Simulation summary

Compound & Case & Theory & Remark & Result \\
\hline
homogeneous gas-phase protolytic reaction between WH(CH$_3$)$_5$ and H$_2$ producing WH$_2$(CH$_3$)$_4$ and CH$_4$ & - & transition-state theory with Eckart tunneling on PW6B95-D3(BJ)//ωB97X-D3(BJ) & the same calculation in ωB97M-V missed its lab check on rates & log10 of the high-pressure-limit rate constant (cm³ molecule⁻¹ s⁻¹) at 100 °C -17.7; log10 of the high-pressure-limit rate constant (cm³ molecule⁻¹ s⁻¹) at 200 °C -16.6; log10 of the high-pressure-limit rate constant (cm³ molecule⁻¹ s⁻¹) at 300 °C -15.9; log10 of the high-pressure-limit rate constant (cm³ molecule⁻¹ s⁻¹) at 400 °C -15.4 \\
metathesis reaction Mo(CH$_2$CHCH$_2$)$_4$ + AlH$_3$ → MoH(CH$_2$CHCH$_2$)$_3$ + AlH$_2$(CH$_2$CHCH$_2$) in the gas phase & - & transition-state theory with Eckart tunneling on PBE0-D3(BJ)//ωB97X-D3(BJ) & not checked against measurements; a lower saddle may exist; one step's saddle wasn't found in DFT; the pair may be trapped as a complex & log10 of the high-pressure-limit rate constant (cm³ molecule⁻¹ s⁻¹) at 100 °C -14.8; log10 of the high-pressure-limit rate constant (cm³ molecule⁻¹ s⁻¹) at 200 °C -14.4; log10 of the high-pressure-limit rate constant (cm³ molecule⁻¹ s⁻¹) at 300 °C -14.1; log10 of the high-pressure-limit rate constant (cm³ molecule⁻¹ s⁻¹) at 400 °C -13.8 \\
gas-phase oxidative addition Rh(EtCp) + CH4 → RhH(EtCp)(CH3) & - & transition-state theory with Eckart tunneling on ωB97M-V//ωB97X-D3(BJ) & this method missed its lab check on rates; needs a change of spin, so may be far slower; may be far slower at low pressure; a path in another spin may be far faster & log10 of the HPL rate coefficient (cm³ molecule⁻¹ s⁻¹) on the singlet PES at 100 °C -15.0; log10 of the HPL rate coefficient (cm³ molecule⁻¹ s⁻¹) on the singlet PES at 200 °C -14.7; log10 of the HPL rate coefficient (cm³ molecule⁻¹ s⁻¹) on the singlet PES at 300 °C -14.5; log10 of the HPL rate coefficient (cm³ molecule⁻¹ s⁻¹) on the singlet PES at 400 °C -14.3 \\
gas-phase reaction Hf(CH3O)(MeCp)2(CH3) + cyclo[NHSiH2NHSiH2] → Hf(NHSiH2NHSiH2(cyclo[C(CH3)CHCHCHCH]))(CH3O)(MeCp)(CH3) & second reactant: a molecular model of a silazane ring of two Si; surface modeled: silicon nitride & transition-state theory with Eckart tunneling on PW6B95-D3(BJ)//ωB97X-D3(BJ) & not checked against measurements; another of the model's groups binds in the highest saddle, which may lie too low; a structure keeps a stray imaginary mode; part of the path wasn't followed, so the barrier may be higher & log10 of the high-pressure-limit rate constant (cm³ molecule⁻¹ s⁻¹) at 100 °C -27.9; log10 of the high-pressure-limit rate constant (cm³ molecule⁻¹ s⁻¹) at 200 °C -25.4; log10 of the high-pressure-limit rate constant (cm³ molecule⁻¹ s⁻¹) at 300 °C -23.8; log10 of the high-pressure-limit rate constant (cm³ molecule⁻¹ s⁻¹) at 400 °C -22.7 \\
gas-phase reaction of the precursor Rh(hfac)(CO)$_2$ with the co-reactant Si$_2$H$_6$, giving Rh(SiH$_3$)$_2$(hfac)(CO)$_2$ by oxidative addition & hfac: hexafluoroacetylacetonate & transition-state theory with Eckart tunneling on PW6B95-D3(BJ)//ωB97X-D3(BJ) & the same calculation in ωB97M-V missed its lab check on rates; may be far slower at low pressure & log10 of the high-pressure-limit rate constant (cm³ molecule⁻¹ s⁻¹) at 100 °C -24.6; log10 of the high-pressure-limit rate constant (cm³ molecule⁻¹ s⁻¹) at 200 °C -22.6; log10 of the high-pressure-limit rate constant (cm³ molecule⁻¹ s⁻¹) at 300 °C -21.2; log10 of the high-pressure-limit rate constant (cm³ molecule⁻¹ s⁻¹) at 400 °C -20.2 \\
the gas-phase ligand exchange Zr(N(CH3)2)4 + BH3 → ZrH(N(CH3)2)3 + BH2N(CH3)2 & - & transition-state theory with Eckart tunneling on PW6B95-D3(BJ)//ωB97X-D3(BJ) & not checked against measurements; in ωB97M-V at 300 °C it's limited by collisions, so only an upper bound; a lower saddle may exist; overstated, as the saddle lies below the reactants; the pair may be trapped as a complex & log10 of the high-pressure-limit rate constant (cm³ molecule⁻¹ s⁻¹) at 100 °C -9.2; log10 of the high-pressure-limit rate constant (cm³ molecule⁻¹ s⁻¹) at 200 °C -9.2; log10 of the high-pressure-limit rate constant (cm³ molecule⁻¹ s⁻¹) at 300 °C -9.1; log10 of the high-pressure-limit rate constant (cm³ molecule⁻¹ s⁻¹) at 400 °C -9.1 \\
Si(CH$_2$)(CH$_3$)$_3$ + OH abstraction channel of the gas-phase O + Si(CH$_3$)$_4$ reaction & - & transition-state theory with Eckart tunneling on PBE0-D3(BJ)//ωB97X-D3(BJ) & - & log10 of the high-pressure-limit rate constant (cm³ molecule⁻¹ s⁻¹) at 100 °C -11.3; log10 of the high-pressure-limit rate constant (cm³ molecule⁻¹ s⁻¹) at 200 °C -11.2; log10 of the high-pressure-limit rate constant (cm³ molecule⁻¹ s⁻¹) at 300 °C -11.2; log10 of the high-pressure-limit rate constant (cm³ molecule⁻¹ s⁻¹) at 400 °C -11.1 \\
the gas-phase abstraction W(CH3)6 + H → W(CH2)(CH3)5 + H2 & - & transition-state theory with Eckart tunneling on PW6B95-D3(BJ)//ωB97X-D3(BJ) & not checked against measurements & log10 of the high-pressure-limit rate constant (cm³ molecule⁻¹ s⁻¹) at 100 °C -12.4; log10 of the high-pressure-limit rate constant (cm³ molecule⁻¹ s⁻¹) at 200 °C -12.0; log10 of the high-pressure-limit rate constant (cm³ molecule⁻¹ s⁻¹) at 300 °C -11.7; log10 of the high-pressure-limit rate constant (cm³ molecule⁻¹ s⁻¹) at 400 °C -11.5 \\
homogeneous gas-phase protolytic reaction between AlH$_2$(CH$_3$) and H$_2$ producing AlH$_3$ and CH$_4$ & - & transition-state theory with Eckart tunneling on PW6B95-D3(BJ)//ωB97X-D3(BJ) & the same calculation in ωB97M-V missed its lab check on rates & log10 of the high-pressure-limit rate constant (cm³ molecule⁻¹ s⁻¹) at 100 °C -26.7; log10 of the high-pressure-limit rate constant (cm³ molecule⁻¹ s⁻¹) at 200 °C -23.8; log10 of the high-pressure-limit rate constant (cm³ molecule⁻¹ s⁻¹) at 300 °C -21.8; log10 of the high-pressure-limit rate constant (cm³ molecule⁻¹ s⁻¹) at 400 °C -20.4 \\
gas-phase protolysis Ru(C2H5)Cp(CO)2 + CH3CH2OH → Ru(CH3CH2O)Cp(CO)2 + C2H6 & - & transition-state theory with Eckart tunneling on PW6B95-D3(BJ)//ωB97X-D3(BJ) & the same calculation in ωB97M-V missed its lab check on rates & log10 of the high-pressure-limit rate constant (cm³ molecule⁻¹ s⁻¹) at 100 °C -43.8; log10 of the high-pressure-limit rate constant (cm³ molecule⁻¹ s⁻¹) at 200 °C -37.8; log10 of the high-pressure-limit rate constant (cm³ molecule⁻¹ s⁻¹) at 300 °C -33.9; log10 of the high-pressure-limit rate constant (cm³ molecule⁻¹ s⁻¹) at 400 °C -31.1 \\
the gas-phase oxidative addition Pt(CH3)2(CO)2 + H2O → PtH(CH3)2(OH)(CO)2 & - & transition-state theory with Eckart tunneling on PW6B95-D3(BJ)//ωB97X-D3(BJ) & the same calculation in ωB97M-V missed its lab check on rates; may be far slower at low pressure & log10 of the high-pressure-limit rate constant (cm³ molecule⁻¹ s⁻¹) at 100 °C -54.3; log10 of the high-pressure-limit rate constant (cm³ molecule⁻¹ s⁻¹) at 200 °C -45.7; log10 of the high-pressure-limit rate constant (cm³ molecule⁻¹ s⁻¹) at 300 °C -40.1; log10 of the high-pressure-limit rate constant (cm³ molecule⁻¹ s⁻¹) at 400 °C -36.1 \\
gas-phase reaction MoH2Cp2 + SiCl(OSiH3)3 → MoHCp2Cl + SiH(OSiH3)3 & second reactant: a molecular model of a chloride; surface modeled: silica & transition-state theory with Eckart tunneling on PW6B95-D3(BJ)//ωB97X-D3(BJ) & not checked against measurements; another path may be far faster & log10 of the high-pressure-limit rate constant (cm³ molecule⁻¹ s⁻¹) at 100 °C -34.7; log10 of the high-pressure-limit rate constant (cm³ molecule⁻¹ s⁻¹) at 200 °C -30.9; log10 of the high-pressure-limit rate constant (cm³ molecule⁻¹ s⁻¹) at 300 °C -28.3; log10 of the high-pressure-limit rate constant (cm³ molecule⁻¹ s⁻¹) at 400 °C -26.5 \\
the gas-phase reaction Hf(N(CH3)2)3Cp + Si(NH2)4 → Hf(N(CH3)2)3(NH2) + Si(NH2)3(cyclo[CHCHCHCHCH]) & second reactant: a molecular model of an amino group; surface modeled: silicon nitride & transition-state theory with Eckart tunneling on r2SCAN-D4//ωB97X-D3(BJ) & not checked against measurements; another of the model's groups binds in the highest saddle, which may lie too low & log10 of the high-pressure-limit rate constant (cm³ molecule⁻¹ s⁻¹) at 100 °C -28.4; log10 of the high-pressure-limit rate constant (cm³ molecule⁻¹ s⁻¹) at 200 °C -26.1; log10 of the high-pressure-limit rate constant (cm³ molecule⁻¹ s⁻¹) at 300 °C -24.6; log10 of the high-pressure-limit rate constant (cm³ molecule⁻¹ s⁻¹) at 400 °C -23.5 \\
the gas-phase ligand exchange Pt(MeCp)(CH3)3 + AlH3 → PtH(MeCp)(CH3)2 + AlH2(CH3) & - & transition-state theory with Eckart tunneling on PBE0-D3(BJ)//ωB97X-D3(BJ) & not checked against measurements & log10 of the high-pressure-limit rate constant (cm³ molecule⁻¹ s⁻¹) at 200 °C -17.3 \\
the gas-phase protolysis SiHCl3 + CH3C(O)OH → SiCl3OC(CH3)(O) + H2 & - & transition-state theory with Eckart tunneling on ωB97M-V//ωB97X-D3(BJ) & this method missed its lab check on rates & log10 of the high-pressure-limit rate constant (cm³ molecule⁻¹ s⁻¹) at 100 °C -26.5; log10 of the high-pressure-limit rate constant (cm³ molecule⁻¹ s⁻¹) at 200 °C -24.1; log10 of the high-pressure-limit rate constant (cm³ molecule⁻¹ s⁻¹) at 300 °C -22.6; log10 of the high-pressure-limit rate constant (cm³ molecule⁻¹ s⁻¹) at 400 °C -21.4 \\
gas-phase ligand exchange Ir(acac)(cod) + Al(CH3)3 → Ir(CH3)(cod) + Al(acac)(CH3)2 & acac: acetylacetonate, cod: 1,5-cyclooctadiene & transition-state theory with Eckart tunneling on PW6B95-D3(BJ)//ωB97X-D3(BJ) & not checked against measurements; a lower saddle may exist; overstated, as the saddle lies below the reactants; the pair may be trapped as a complex & log10 of the high-pressure-limit rate constant (cm³ molecule⁻¹ s⁻¹) at 100 °C -9.9; log10 of the high-pressure-limit rate constant (cm³ molecule⁻¹ s⁻¹) at 200 °C -11.0; log10 of the high-pressure-limit rate constant (cm³ molecule⁻¹ s⁻¹) at 300 °C -11.8; log10 of the high-pressure-limit rate constant (cm³ molecule⁻¹ s⁻¹) at 400 °C -12.3 \\
gas-phase protolysis Mo((CH3)3CN)2Cl2 + CH3OH → Mo((CH3)3CN)2(CH3O)Cl + HCl & - & transition-state theory with Eckart tunneling on r2SCAN-D4//ωB97X-D3(BJ) & the same calculation in ωB97M-V missed its lab check on rates & log10 of the high-pressure-limit rate constant (cm³ molecule⁻¹ s⁻¹) at 100 °C -17.8; log10 of the high-pressure-limit rate constant (cm³ molecule⁻¹ s⁻¹) at 200 °C -17.1; log10 of the high-pressure-limit rate constant (cm³ molecule⁻¹ s⁻¹) at 300 °C -16.7; log10 of the high-pressure-limit rate constant (cm³ molecule⁻¹ s⁻¹) at 400 °C -16.3 \\
homogeneous gas-phase protolytic reaction between GeH$_4$ and PH$_3$ producing GeH$_3$PH$_2$ and H$_2$ & - & transition-state theory with Eckart tunneling on PBE0-D3(BJ)//ωB97X-D3(BJ) & the same calculation in ωB97M-V missed its lab check on rates & log10 of the high-pressure-limit rate constant (cm³ molecule⁻¹ s⁻¹) at 100 °C -43.1; log10 of the high-pressure-limit rate constant (cm³ molecule⁻¹ s⁻¹) at 200 °C -36.9; log10 of the high-pressure-limit rate constant (cm³ molecule⁻¹ s⁻¹) at 300 °C -32.6; log10 of the high-pressure-limit rate constant (cm³ molecule⁻¹ s⁻¹) at 400 °C -29.4 \\
homogeneous gas-phase protolytic reaction between TaF$_5$ and CH$_3$CH$_2$OH producing Ta(CH$_3$CH$_2$O)F$_4$ and HF & - & transition-state theory with Eckart tunneling on ωB97M-V//ωB97X-D3(BJ) & this method missed its lab check on rates; overstated, as the saddle lies below the reactants & log10 of the high-pressure-limit rate constant (cm³ molecule⁻¹ s⁻¹) at 100 °C -12.9; log10 of the high-pressure-limit rate constant (cm³ molecule⁻¹ s⁻¹) at 200 °C -13.2; log10 of the high-pressure-limit rate constant (cm³ molecule⁻¹ s⁻¹) at 300 °C -13.4; log10 of the high-pressure-limit rate constant (cm³ molecule⁻¹ s⁻¹) at 400 °C -13.6 \\
the gas-phase abstraction CuCl + GeH3 → Cu + GeH3Cl & - & transition-state theory with Eckart tunneling on r2SCAN-D4//ωB97X-D3(BJ) & not checked against measurements; overstated, as the saddle lies below the reactants & log10 of the high-pressure-limit rate constant (cm³ molecule⁻¹ s⁻¹) at 100 °C -9.5; log10 of the high-pressure-limit rate constant (cm³ molecule⁻¹ s⁻¹) at 200 °C -9.4; log10 of the high-pressure-limit rate constant (cm³ molecule⁻¹ s⁻¹) at 300 °C -9.4; log10 of the high-pressure-limit rate constant (cm³ molecule⁻¹ s⁻¹) at 400 °C -9.4 \\
gas-phase protolysis of Si(CH$_3$)$_2$(N(CH$_3$)$_2$)(OH) with H$_2$O to Si(CH$_3$)(N(CH$_3$)$_2$)(OH)$_2$ + CH$_4$ & - & transition-state theory with Eckart tunneling on ωB97M-V//ωB97X-D3(BJ) & this method missed its lab check on rates & log10 of the high-pressure-limit rate constant (cm³ molecule⁻¹ s⁻¹) at 100 °C -39.0; log10 of the high-pressure-limit rate constant (cm³ molecule⁻¹ s⁻¹) at 200 °C -34.0; log10 of the high-pressure-limit rate constant (cm³ molecule⁻¹ s⁻¹) at 300 °C -30.7; log10 of the high-pressure-limit rate constant (cm³ molecule⁻¹ s⁻¹) at 400 °C -28.3 \\
gas-phase abstraction TiCpCl3 + GeH3 → TiCpCl2 + GeH3Cl & - & transition-state theory with Eckart tunneling on ωB97M-V//ωB97X-D3(BJ) & not checked against measurements & log10 of the high-pressure-limit rate constant (cm³ molecule⁻¹ s⁻¹) at 100 °C -15.5; log10 of the high-pressure-limit rate constant (cm³ molecule⁻¹ s⁻¹) at 200 °C -15.3; log10 of the high-pressure-limit rate constant (cm³ molecule⁻¹ s⁻¹) at 300 °C -15.1; log10 of the high-pressure-limit rate constant (cm³ molecule⁻¹ s⁻¹) at 400 °C -14.9 \\
gas-phase oxidative addition MoCp2 + GeH4 → MoH(GeH3)Cp2 & - & transition-state theory with Eckart tunneling on PBE0-D3(BJ)//ωB97X-D3(BJ) & the same calculation in ωB97M-V missed its lab check on rates; spin-contaminated; needs a change of spin, so may be far slower; another path, which needs no crossing of spins, may set the rate; may be far slower at low pressure & log10 of the HPL rate coefficient (cm³ molecule⁻¹ s⁻¹) on the singlet PES at 100 °C -16.8; log10 of the HPL rate coefficient (cm³ molecule⁻¹ s⁻¹) on the singlet PES at 200 °C -15.9; log10 of the HPL rate coefficient (cm³ molecule⁻¹ s⁻¹) on the singlet PES at 300 °C -15.3; log10 of the HPL rate coefficient (cm³ molecule⁻¹ s⁻¹) on the singlet PES at 400 °C -14.8 \\
reaction of Pt(CH3)Cl(CO)2 with HCl to form PtCl2(CO)2 and CH4 in the gas phase & - & transition-state theory with Eckart tunneling on CCSD(T)//ωB97X-D3(BJ) & the same calculation in ωB97M-V missed its lab check on rates; its basis overbinds saddles with such heavy atoms, so the barrier is probably too low & log10 of the high-pressure-limit rate constant (cm³ molecule⁻¹ s⁻¹) at 100 °C -32.2; log10 of the high-pressure-limit rate constant (cm³ molecule⁻¹ s⁻¹) at 200 °C -28.2; log10 of the high-pressure-limit rate constant (cm³ molecule⁻¹ s⁻¹) at 300 °C -25.6; log10 of the high-pressure-limit rate constant (cm³ molecule⁻¹ s⁻¹) at 400 °C -23.7 \\